Within r2SCAN, the (011) surface of SiS (Pnma) is found to have a surface energy of 0.06 J m⁻².
Within r2SCAN, Hf2Ir5Si3 (Cmc21) is found to have a phonon-limited resistivity at 300 K along the most conductive direction (r2SCAN) of 78.83 uOhm cm.
AgZnInSe3 (Cm) was studied in r2SCAN, where its r2SCAN-BTE phonon thermal conductivity at 300 K, maximised over all directions equals 2.12 W/(m·K).
Within isotropic Eliashberg theory in r²SCAN, Ga₃ZnZr₄ (No. 44) is found to have an isotropic Eliashberg Tc (r2SCAN) of 0.8 K.
L21 AlCo₂Hf was studied in r²SCAN, for the best-conducting or the mean polarisation (remark: above a zero of ε1 at 1.19 eV that is too damped to count), where its lowest plasmon resonance energy (max-conductivity or avg. polarization) equals 16.86 eV.
Within HSE06, AcO₃Tl (No. 11) is found to have a computed band gap of 2.49 eV.
Within r²SCAN+rVV10, AsInSe₃ (No. 36) is found to have a total magnetic moment per atom of 0.00 μ_B/atom.
AgAlTe2 (I-42d) was studied in HSE06, with r²SCAN's spin-orbit correction, where its computed bandgap of the photodiode absorber equals 1.96 eV.
Sn2Te3 (P-3m1) was studied in rev-vdW-DF2, where its mass per unit volume equals 6.45 g cm⁻³, its ΔE vs. competing phases equals 31 meV/atom and its density of states at the Fermi energy equals 0.41 per eV per atom.
CuS₃Sb (No. 14) was studied in HSE06+D3, where its heat of formation equals -0.16 eV/atom.
monoclinic O₆SbScSr₂ (temperature: 100) was studied in r2SCAN, where its κph ∥ c (100 K, BTE, r2SCAN) equals 10.66 W/(m·K).
Within r²SCAN+DMFT at 600 K with no U on the anions and a fixed double counting, paramagnetic, from the conductivity under 0.5 eV, AsFeMn (No. 189) is found to have a DMFT plasma frequency from the optical conductivity below 0.5 eV of 3.22 eV.
Bi₃Sb₂Te₂ (No. 12) was studied in r²SCAN+rVV10, where its rigidity modulus equals 14 GPa and its elastic modulus equals 36 GPa.
Within r2SCAN, Cd₂NSr₄ (No. 141) is found to have a vF (rms) of 2.43 10⁵ m/s, a plasma frequency along the a axis of 1.53 eV, a b-axis plasma frequency of 1.53 eV and a plasma frequency along the c axis of 1.22 eV.
Within r2SCAN, CoV (No. 221) is found to have a mass per unit volume of 7.57 g cm⁻³, a ΔE vs. competing phases of -48 meV/atom, an E_coh of 4.85 eV/atom and a density of states at the Fermi energy of 0.42 per eV per atom.
ordered Mg₀.₄Cd₀.₆Te₀.₂S₀.₈ (No. 119) was studied in Boltzmann equation in r²SCAN+rVV10, where its off-diagonal fraction κOD/κL at 300 K (BTE, r2SCAN) equals 2.62 %, its κL,max/κL,min at 300 K (r2SCAN, BTE) equals 2.73, its κ_lat along the lowest-conductivity axis (T = 300 K, BTE, r²SCAN) equals 1.84 W/(m·K), its average frequency-normalised phonon linewidth at 300 K (Boltzmann transport, r2SCAN) equals 2.05 % and its isotropically averaged lattice contribution to the thermal conductivity at 300 K (vdW-corrected r2SCAN) equals 3.97 W/(m·K).
A (111)-oriented surface of CaPb₃ (No. 221) was studied in r2SCAN, where its surface energy equals 0.46 J m⁻².
Ru₂ScTi (No. 225) was studied in r2SCAN, where its rigidity modulus equals 85 GPa and its elastic modulus equals 222 GPa.
Mg₂Te₃Zn (No. 9) was studied in Slack's formula on r²SCAN's elastic constants, where its lattice thermal conductivity estimated with the Slack equation at 300 K equals 1.2 W/(m·K).
As₂Ge₃P (No. 12) was studied in r2SCAN, where its incompressibility equals 25 GPa.
Be₂Te₃Zn (No. 44) was studied in r2SCAN, where its heat of formation equals -0.49 eV/atom.
Within r²SCAN+rVV10, a (102)-oriented surface of SbTe₅ (No. 10) (remark: perhaps lowered by a distortion) is found to have a surface energy of 0.34 J m⁻².
Co₂Ge₂Y (No. 139) (wavelength: 633, thickness: 10) was studied in PBEsol, where its difference in reflectivity between polarization directions at a wavelength of 633 nm equals 21 points, its average 400–700 nm optical absorption per particle volume for a small spherical nanoparticle in water equals 16.6 μm² per μm³, its average 700–1350 nm optical absorption per particle volume for a small spherical nanoparticle in water equals 7.7 μm² per μm³ and its ⟨ε2^inter⟩ (λ = 800–2500 nm) equals 30.6.
In3Se4 (R-3m) was studied in r²SCAN+rVV10, from the optical spectrum, where its Drude plasma energy ħω_p equals 3.38 eV.
ordered CdSnAs₀.₅P₁.₅ (No. 5) was studied in derived from AMSET without the carriers' screening of phonons (r²SCAN's bands fitted to HSE06's, with spin-orbit coupling), and from the phonons' Boltzmann equation (r²SCAN), where its maximum figure of merit zT under electron doping at 300 K based on the computed lattice thermal conductivity equals 0.0171.
CuSc₂Si₃ (No. 69) was studied in r²SCAN, with independent particles, where its film extinction coefficient at 193 nm equals 2.60 and its thin-film refractive index (n) at λ = 193 nm equals 1.57.
Gd₃O₆Sc (No. 36) was studied in r²SCAN+rVV10, where its incompressibility equals 146 GPa.
Within r²SCAN+rVV10, LaMgO₆SrTa (No. 7) is found to have a rigidity modulus of 85 GPa and an elastic modulus of 215 GPa.
Sr3TaSb3O (Pnma) was studied in strained cells' levels (r²SCAN, without spin-orbit coupling), where its deformation potential E_def of the valence band equals 1.7 eV.
Cu₂SiTe₃ (No. 9) was studied in r²SCANh, where its computed direct band gap equals 1.02 eV, its computed E_gap with SO coupling equals 0.77 eV, its mass per unit volume equals 5.74 g cm⁻³ and its ΔE vs. competing phases equals 7 meV/atom. As measured, Cu2SiTe3 (cubic or tetragonal) has a density of 5.47 g/cm³ (300 K).
A (102)-oriented surface of SbScTe (No. 62) was studied in r2SCAN (remark: perhaps lowered by a distortion), where its surface energy equals 0.44 J m⁻².
Within r²SCAN+rVV10, MgAl (P4/mmm) is found to have a plasma frequency along the a axis of 9.79 eV, a b-axis plasma frequency of 9.79 eV, a plasma frequency along the c axis of 8.89 eV and an intraband plasma frequency maximised over crystal directions of 9.79 eV.